Calculations on missing O atom with H added, near the boundary of amorphous SiO2 on amorphous InGaZnO4 (model 2) (1.2 Å into the amorphous InGaZnO4 from interface 1) with DFT-HSE06 (remark: one site in one model; the defect moves or rebonds away from this site; a nearby site is lower; a lower structure may be missing; the passivant doesn't stay bonded at the defect; an unsure charge correction; its depth differs with its charge; not checked against measurements) yield a reaction energy of passivation with H2 as the atomic reservoir, EF at midgap of amorphous InGaZnO4 (negative if exothermic) of -2.50 eV.